Computed values

We ran r2SCAN+D3(BJ) on trigonal Pt3SnSe8 (#164) and found that its average volume per atom is 22.3 Å³ per atom.